DFT results

B3LYP-D4/C-PCM gives the second transition state in the aqueous cleavage of the Ge-Ge bond of GeH2(OH)-GeH3 (a cluster model of germanium) by F⁻ with NH4⁺ (3 further explicit waters, etchant at 1 mol/L, its parts already together, associative path; at this point: Ge-Ge breaks) a Ge-Ge distance (bond to the leaving group) of 3.368 Å and a magnitude of the imaginary frequency of 41 cm-1.
PBEsol predicts that a single Ru adatom on a monolayer of Ru adopting the in-plane lattice of Pt(111) (remark: the added element's arrangement is assumed) has a distance to the nearest Ru atom (at the easiest hop's saddle) of 2.25 Å, a height above the clean surface's outermost atom (at the easiest hop's saddle) of 1.52 Å, a Bader charge (at the easiest hop's saddle) of -0.02 e and a magnitude of its Hirshfeld spin moment (at the easiest hop's saddle) of 0.15 μB.
RPBE//rev-vdW-DF2 gives the surface reaction SiH2I2_ad → SiH2I_ad + I_ad on Si-terminated CoSi2(111) in the presence of 9.0 coadsorbed Cl per nm² (surface cell area 1.12 nm²) (remark: the surface itself rearranges; may include a further rebuilding of the surface; only an estimate, as no saddle converged; the reactant is unbound in this method, so this means little; the top lies below the separated reactants or products) an activation barrier from the adsorbed reactant of 2.81 eV.
r²SCAN on HSE06 geometries predicts that Si on Hf's site next to interstitial N in monoclinic HfO2 in P21/c (charge +2, spin 1/2, about C1 symmetry, nucleus: O with 3 Hf at 2.05 to 2.13 Å, 2.51 Å from the atom with the most spin) (remark: in a test radical the isotropic part was over 25% off the all-electron value) has an isotropic ¹⁷O hyperfine coupling a of -6.04 MHz and an axial ¹⁷O hyperfine coupling b (A∥ = a + 2b) of -2.35 MHz.
r²SCAN+rVV10 gives 6-atom Mg nucleus on an Ir(111) substrate (lowest-energy structure found, unreacted with the surface) (remark: this method missed its lab check) a binding energy per atom against isolated adatoms (positive if bound) of -0.15 eV, an energy to detach one atom as an isolated adatom of -0.22 eV, an energy per atom relative to the bulk metal of -1.02 eV, a binding energy per atom against free atoms (positive if bound) of 2.84 eV, an energy to split into adsorbed clusters of 4 and 2 atoms of -0.20 eV and an energy to split into adsorbed clusters of 3 and 3 atoms of -0.43 eV.
RPBE//rev-vdW-DF2 predicts that the reaction Zr(C2H5)CpCl2* → Zr(C2H4)CpCl2* + H* on Al-terminated D023-ZrAl3(110) (remark: a bond is so stretched that an adsorbate may be little more than its pieces; the barrier may be too low, as DFT didn't follow the whole path; the barrier may be far too high, as the path may not begin at the reactant's lowest pose) has an activation barrier from the adsorbed reactant of 0.97 eV.
RPBE on r²SCAN geometries gives the recoil ejection of Cu from the surface of surface obtained by adding 9.1 O atoms per nm² to bare Cu(111) (Cu pushed directly away from the surface along its normal, 6 Cu-Cu and 2 Cu-O bonds holding it, 0.75 Å beneath the uppermost atom, 0.66 nm² cell at 0 K) (remark: the same calculation in r2SCAN missed its lab check on differences between elements' cohesive energies) a frozen-atom removal energy (to take neutral Cu far away with every atom frozen) of 4.17 eV.
r²SCAN+rVV10 predicts that the reaction AsH2* + H* → AsH* + H2(g) (elimination from an adsorbed fragment; the group's H leaves with the other site's H) at two bonded surface atoms (Ge-AsH2 and Ge-H) on otherwise H-covered Si(110) (1.25 nm² cell) (remark: the path's product lies well above the lowest) has a zero-point correction to the reaction energy (to the separated products) of -0.16 eV.
ωB97X-D3(BJ) gives the gas-phase TS for protolytic formation of SiF3NHN(CH3)2 from SiF4 and (CH3)2NNH2 with release of HF (reaction path with 2S+1 = 1) a Si-F distance (breaking bond) of 2.12 Å, a Si-F Mayer bond order (breaking bond) of 0.43, a H-N distance (breaking bond) of 1.28 Å, a H-N Mayer bond order (breaking bond) of 0.45, a Si-N distance (forming bond) of 1.81 Å and a Si-N Mayer bond order (forming bond) of 0.94.
HSE06 predicts that magnesium replacing silicon next to vanadium replacing silicon in 4H-SiC (4H polytype, charge 0, spin 1/2, on the hexagonal site of Si and the quasi-cubic site of Si, about C1 symmetry, nucleus: V with 4 C at 1.82 to 1.94 Å, part of the defect, 4.98 Å from the atom with the most spin) (remark: transition-metal guests' couplings missed their lab check) has an isotropic ⁵¹V hyperfine coupling a of 1.99 MHz and an axial ⁵¹V hyperfine coupling b (A∥ = a + 2b) of -0.67 MHz.
r²SCAN+rVV10 gives the etch step (*O)3Si(NH2) + HCl(g) → (*O)3SiCl + NH3(g) (HCl replacing NH2) on NH2-terminated α-cristobalite SiO2(101) at 4.9 NH2 nm⁻² (1.63 nm² surface cell) (remark: the surface is metastable, as it has a lower form) a highest occupied level of the slab (before the step, relative to vacuum) of -5.93 eV, a lowest unoccupied level of the slab (before the step, relative to vacuum) of -0.50 eV, a highest occupied level of the slab (after the step, with any gaseous product gone, relative to vacuum) of -5.96 eV and a lowest unoccupied level of the slab (after the step, with any gaseous product gone, relative to vacuum) of -0.74 eV.
ωB97M-V/SMD//B3LYP-D4 predicts that the aqueous cleavage of the Si-O bond of SiF-O at a corner of the cube Si8O12, whose other corners bear H (a cluster model of SiO2) by water (helped by H3PO4) (3 further explicit waters, etchant at 1 mol/L, associative path) (remark: this method missed its lab check) has an electronic energy of the reactant complex relative to the separated reactants of -35.2 kJ/mol, an electronic energy of the first transition state relative to the separated reactants (Si-O forms and H transfer) of 11.0 kJ/mol, an electronic energy of the intermediate relative to the separated reactants (adduct) of -4.7 kJ/mol, an electronic energy of the second transition state relative to the separated reactants (Si-O breaks and 2 H transfers) of 15.6 kJ/mol and an electronic energy of the product complex relative to the separated reactants of -34.2 kJ/mol.
r²SCAN gives interstitial O atom in the vicinity of the a-Al2O3/a-InGaZnO4 interface (amorphous Al2O3 layer, 5.0 Å away from interface 2, bonded to 1 oxygen when the charge is +2 and to 3 aluminum when it is -2, Fermi level at the top of the valence band of amorphous InGaZnO4, with respect to O2 molecules) (remark: one site in one model; its depth differs with its charge; not checked against measurements) a formation energy (charge +1) of 0.65 eV and a formation energy (charge -2) of 3.05 eV.
ωB97X-D3(BJ) predicts that the transition state of the gas-phase protolysis SiH(CH3)3 + CH3C(O)OH → Si(CH3)3(OC(CH3)(O)) + H2 (reaction path with 2S+1 = 1) has a H-H distance (forming bond) of 0.94 Å and a H-H Mayer bond order (forming bond) of 0.50.
harmonic transition-state theory on RPBE//rev-vdW-DF2 predicts that the reaction PF2* → PF* + F* on Rh(100) has a log10 of the forward rate constant in s⁻¹ (200 °C) of 7.8, a log10 of the forward rate constant in s⁻¹ (300 °C) of 8.7, a log10 of the forward rate constant in s⁻¹ (400 °C) of 9.3 and a log10 of the backward rate constant in s⁻¹ (300 °C, per site at unit coverages) of 4.1.
r²SCAN gives an O atom (bonded to 3 In and 1 Ga at 2.09 to 2.29 Å) in amorphous In-Ga-O with In:Ga = 2:1 (pristine, quenched model 4) (remark: such values missed their lab check; a learned potential made the glass) a quadrupole coupling C_Q of ¹⁷O of 2.81 MHz and a field-gradient asymmetry η of 0.81.